Crystal & Symmetry & Case & Method & Remark & Result \\
\hline
CuS2SeY4 & P2/m, #10 & Sc incorporated on the Y sublattice (Sc_Y) (next to 2 Cu, 3 S and 1 Se), sublattice concentration 1/16 & HSE & - & substitution energy 0.45 eV \\
Cs2F6NaTi & Fm-3m, #225 & neutral Ti self-interstitial (Ti_i), 30-atom simulation cell, with respect to the elemental phases & r²SCAN & doubtful: it includes the strain energy of another functional's geometry & ΔEf 3.91 eV \\
Fe3Mn & P4/mmm, #123 & (1 1 0) slab, 5.9 Å thick layer & GGA-PBEsol & doubtful & ⟨dNN⟩ 2.381 angstrom; separation of the film's two opposite outermost atomic planes 3.948 angstrom; minimum interatomic distance 2.355 angstrom \\
AlAsIn2N2 & Imm2, #44 & (1 0 0) slab, 9.2 Å thick layer & r²SCAN & - & computed minimum direct energy gap 1.024 eV \\
CuGaPd2Sc4 & R-3m, #166 & Ge incorporated on the Ga sublattice (Ge_Ga), sublattice concentration 1/4 & BEEF-vdW & - & electronic density of states near the Fermi level (within about 0.4 eV) 0.783 states/eV per atom \\
IrPtSi & F-43m & - & GGA-PBEsol & - & electronic density of states near the Fermi level (within about 0.2 eV) 0.295 states/eV per atom; ⟨vF⟩ 10.51 10⁵ m/s; Hill shear modulus 97.83 GPa; isotropic Young's modulus in the Voigt–Reuss–Hill (VRH) scheme 260.7 GPa; second-order elastic constant C11 484.1 GPa; second-order elastic constant C12 147.0 GPa \\
Ge2LuO7Y & C2, #5 & neutral H interstitial (H_i), 33-atom host supercell & HSE & - & computed width of the largest electronic gap close to EF 5.234 eV; computed energy gap between occupied and unoccupied states 0.000 eV \\
Pd2SrZn & C2/m, #12 & neutral Zn self-interstitial (Zn_i), 36-atom simulation cell, with respect to the elemental phases & GGA-PBEsol & - & ΔEf 2.20 eV \\
MoReS4 & Pm & sheet, 1 layer & optPBE-vdW & doubtful: it includes the strain energy of another functional's geometry & E_form -0.65 eV/atom \\
InIr2U2 & P4/mbm, #127 & - & GGA-PBEsol & - & E_form -0.34 eV/atom \\
Ba2CuGe2O7 & P-42_1m, #113 & - & r2SCAN+rVV10 & - & cell volume per atom 16.1 Å3/atom \\
Cl6HgK2Mn & P-1, #2 & (1 1 0) slab, 14.4 Å thick layer & r2SCAN+rVV10 & not the ground state & highest spin magnetic moment among all atomic sites 4.421 μB \\
Ag2BaS4V & I222, #23 & - & r²SCAN & doubtful: it includes the strain energy of another functional's geometry & E_form -1.06 eV/atom \\
SmPdZn & P-62m & - & SevenNet-l3i5 (machine-learned potential) & doubtful: it relaxed to a cell whose proportions differ from the given one's by over 8% & E_form -0.72 eV/atom \\
MgV2Rh3 & P4/mmm & (101) surface, 10.9 Å film & SG4 & - & electronic density of states near the Fermi level (within about 0.2 eV) 0.895 states/eV per atom \\
CN7Nb3Ti5 & Cm, #8 & Mo incorporated on the Nb sublattice (Mo_Nb) (site 2 of 2), sublattice concentration 1/6 & HSE & - & electronic density of states near the Fermi level (within about 0.4 eV) 0.283 states/eV per atom \\
HgSe2Sn & R3m, #160 & neutral vacant Se site (Va_Se) (next to 3 Hg), 28-atom host supercell & DFT-LDA & - & computed energy gap between occupied and unoccupied states 0.191 eV \\
CuO7P2Pd & C2, #5 & - & GGA-PBEsol & not the ground state & highest spin magnetic moment among all atomic sites 0.654 μB \\
Ga2MnO4 & I-4, #82 & Fe incorporated on the Mn sublattice (Fe_Mn), sublattice concentration 1/5 & HSE & doubtful & computed width of the largest electronic gap close to EF 1.616 eV \\
SrYAgSe3 & C2/m & neutral Se vacancy (next to 2 Sr and 3 Y), 36-atom cell, from the pure elements & PET-MAD-S 1.6 (machine-learned potential) & - & ΔEf 3.66 eV \\
CuFeZr3 & C2/m, #12 & (1 0 0) slab, 11.8 Å thick layer & HSE & - & work function 2.81 eV \\
La2Cu3ZnAl4 & P-4m2 & neutral La vacancy, 30-atom cell, from the pure elements & GGA-PBEsol & - & ΔEf 4.15 eV \\
Ni2Si2Zr & I4/mmm, #139 & Co incorporated on the Ni sublattice (Co_Ni), sublattice concentration 1/10 & HSE & doubtful & substitution energy 0.09 eV \\
In8S3Se3Te2 & Cm, #8 & - & r2SCAN+D3(BJ)-ATM & - & harmonic mean of the directional hole effective masses 0.276 mₑ \\